Simulation summary

* reaction Si2H6* → SiH3SiH2* + H* on Ru/Si-terminated CsCl-type RuSi(110) with 6.2 CO per nm² preadsorbed, cell cross-section 0.97 nm^2: optB88-vdW//rev-vdW-DF2 (remark: the same calculation in rev-vdW-DF2 missed its lab check on clean surfaces' barriers; the saddle has no imaginary mode on a rigid slab; any barrier to entering the layer is left out; the top lies below the separated reactants or products) energy of the transition state relative to the gas-phase reactant -0.50 eV
* reaction Ni(CO)4* → Ni(CO)3* + CO* on Ni/Si-terminated NiSi(111) precovered with 2.6 N(CH3)2 per nm², cell cross-section 1.16 nm^2: rev-vdW-DF2 (remark: this method missed its lab check on clean surfaces' barriers; the layer rearranges into a higher form than its reference, and a lower one may exist; any barrier to entering the layer is left out) energy of the transition state relative to the gas-phase reactant -0.04 eV
* the reaction IrCl(CO)3* → IrCl(CO)2* + CO* on Si-terminated IrSi(011) (axes b < a < c) precovered with 7.6 Si per nm², 1.57 nm² cell: RPBE//rev-vdW-DF2 (remark: only an estimate, as no saddle converged) energy of the transition state relative to the gas-phase reactant -0.95 eV, energy of the transition state less that on the clean surface, both relative to the gas 0.62 eV
* chlorine transfer to the surface (AlCl3* → AlCl2* + Cl*) on θ-CuAl2(001) with Al termination and an initial I adatom density of 6.8 nm⁻², cell cross-section 1.46 nm^2: r2SCAN+rVV10//rev-vdW-DF2 (remark: the same calculation in rev-vdW-DF2 missed its lab check on clean surfaces' barriers; the saddle has no imaginary mode on a rigid slab; the surface itself rearranges; the layer rearranges into a higher form than its reference, and a lower one may exist; any barrier to entering the layer is left out) energy of the transition state relative to the gas-phase reactant 0.34 eV
* dissociation of adsorbed Si3H8 into adsorbed SiH3SiHSiH3 and adsorbed H on the Si-terminated (011) surface of PtSi (b < a < c setting) precovered with 5.1 F per nm², cell cross-section 1.58 nm^2: r2SCAN+rVV10//rev-vdW-DF2 (remark: the same calculation in rev-vdW-DF2 missed its lab check on clean surfaces' barriers; any barrier to entering the layer is left out) energy of the transition state relative to the gas-phase reactant -0.22 eV
* HCl* dissociation into Cl* and H* on N-precovered, Si-terminated tetragonal WSi2(112) (7.2 N/nm²), cell cross-section 1.24 nm^2: optB88-vdW//rev-vdW-DF2 (remark: the same calculation in rev-vdW-DF2 missed its lab check on clean surfaces' barriers; the saddle has no imaginary mode on a rigid slab; the surface itself rearranges; any barrier to entering the layer is left out) energy of the transition state relative to the gas-phase reactant -0.24 eV
* dissociation of adsorbed Si2H6 into adsorbed SiH3SiH2 and H on the I-covered, Si-terminated TaSi2(10-12) surface (6.5 I nm⁻²), cell cross-section 1.53 nm^2: rev-vdW-DF2 (remark: this method missed its lab check on clean surfaces' barriers; the surface itself rearranges; the layer rearranges into a higher form than its reference, and a lower one may exist; the search may have missed a lower arrangement of the layer; any barrier to entering the layer is left out) energy of the transition state relative to the gas-phase reactant 0.85 eV
* reaction Ir(C2H4)2(Cp)* → Ir(cyclo[CCHCHCHCH])(C2H4)2* + H* on Ir(111) precovered with 1.9 (Cp) per nm², cell cross-section 1.61 nm^2: RPBE//rev-vdW-DF2 (remark: the layer has a lower arrangement that the search missed; the barrier may be too high, as the path starts above the reactants' lowest state; any barrier to entering the layer is left out) energy of the transition state relative to the gas-phase reactant 1.15 eV